Calculated properties

cobalt disilicide (CoSi2) (Fm-3m, #225), (111) cleavage through a layer of substitutional Hf on Co sites, fluorite-type structure, 2.05 Hf per nm² or 1 per 4 primitive cells of the plane, neutral cell, cut between atomic planes 1.53 Å apart, with Si outermost on both sides by r²SCAN -> traction (at a rigid opening of 0.25 Å) 24.7 GPa, traction (at a rigid opening of 0.45 Å) 28.7 GPa, traction (at a rigid opening of 0.65 Å) 26.1 GPa, traction (at a rigid opening of 0.9 Å) 19.9 GPa, traction (at a rigid opening of 1.4 Å) 7.95 GPa, traction (at a rigid opening of 2.2 Å) 2.10 GPa